Simulation summary

1. gas-phase dissociation CrO2(OH)(OiPr)⁻ → CrO2(OiPr)⁻ + OH: ωB97M-V//ωB97X-D3(BJ) (remark: not checked against measurements; the double hybrid and the other functionals disagree) dissociation energy at 0 K 3.45 eV
2. reaction Cr(CO)₄(OH₂)⁺(g) → Cr(CO)₃(OH₂)(g) + CO⁺(g): ωB97M-V//ωB97X-D3(BJ) (remark: not checked against measurements; far from the other functionals; the double hybrid and the other functionals disagree; a ground state's spin is unsure) dissociation energy at 0 K 9.12 eV
3. gas-phase dissociation AsCl2(OiPr)⁺ → AsCl2⁺ + OiPr: ωB97M-V//ωB97X-D3(BJ) (remark: not checked against measurements; the ion is at best metastable) dissociation energy at 0 K 2.08 eV
4. gas-phase dissociation GaMe2(iPr-amd)⁻ → GaMe(iPr-amd) + CH3⁻, iPr-amd: N,N'-diisopropylacetamidinato: ωB97M-V//ωB97X-D3(BJ) (remark: not checked against measurements; the ion is at best metastable; a dipole-bound anion wouldn't show in this basis) dissociation energy at 0 K 2.45 eV
5. the gas-phase dissociation InF3(CO)⁻ (in loosely held pieces) → InF3⁻ + CO: ωB97M-V//ωB97X-D3(BJ) (remark: not checked against measurements) dissociation energy at 0 K 0.13 eV
6. gas-phase dissociation Ga(SMe)3⁺ → Ga(SMe)2 + SMe⁺ (rearranged): ωB97M-V//ωB97X-D3(BJ) (remark: not checked against measurements) dissociation energy at 0 K 2.56 eV
7. loss of neutral NiPr₂ from rearranged MoCl₅(NiPr₂)⁺ in the gas phase, giving MoCl₅⁺: ωB97M-V//ωB97X-D3(BJ) (remark: not checked against measurements; the ion is at best metastable) dissociation energy at 0 K 2.24 eV
8. gas-phase dissociation MgCp(OtBu)⁺ → Mg(OtBu)⁺ (rearranged) + Cp: ωB97M-V//ωB97X-D3(BJ) (remark: not checked against measurements) dissociation energy at 0 K 2.19 eV
9. gas-phase dissociation IrCp(vtms)(CO)⁻ → IrCp(vtms)⁻ (rearranged) + CO, vtms: vinyltrimethylsilane: ωB97M-V//ωB97X-D3(BJ) (remark: not checked against measurements; far from the other functionals; the ion is at best metastable; a dipole-bound anion wouldn't show in this basis) dissociation energy at 0 K 1.08 eV
10. gas-phase dissociation Ni(allyl)(hfac)⁺ (rearranged) → Ni(hfac) + allyl⁺, hfac: hexafluoroacetylacetonato: ωB97M-V//ωB97X-D3(BJ) (remark: not checked against measurements) dissociation energy at 0 K 2.18 eV
11. gas-phase dissociation NiMe2(tmeda)⁺ → NiMe2⁺ + tmeda, tmeda: tetramethylethylenediamine: ωB97M-V//ωB97X-D3(BJ) (remark: not checked against measurements) dissociation energy at 0 K 3.69 eV
12. the gas-phase dissociation CoEt(CO)4⁺ → Co(CO)4⁺ + C2H5: ωB97M-V//ωB97X-D3(BJ) (remark: not checked against measurements; far from the other functionals; the double hybrid and the other functionals disagree; a ground state's spin is unsure) dissociation energy at 0 K 1.25 eV
13. gas-phase dissociation SbCl3(thf)⁺ → SbCl2(thf)⁺ + Cl, thf: tetrahydrofuran: ωB97M-V//ωB97X-D3(BJ) (remark: not checked against measurements) dissociation energy at 0 K 0.74 eV
14. gas-phase dissociation HfCl4(NCMe)⁻ (rearranged) → HfCl3(NCMe) + Cl⁻, NCMe: acetonitrile: ωB97M-V//ωB97X-D3(BJ) (remark: not checked against measurements; the ion may have a lower form) dissociation energy at 0 K 2.30 eV
15. gas-phase dissociation Hf(SiH3)(NMe2)3⁺ → Hf(SiH3)(NMe2)2⁺ + NMe2: ωB97M-V//ωB97X-D3(BJ) (remark: not checked against measurements) dissociation energy at 0 K 2.59 eV
16. gas-phase reaction Cr(CO)₅(PF₃)⁻ → Cr(CO)₄(PF₃)⁻ + CO: ωB97M-V//ωB97X-D3(BJ) (remark: not checked against measurements) dissociation energy at 0 K 0.02 eV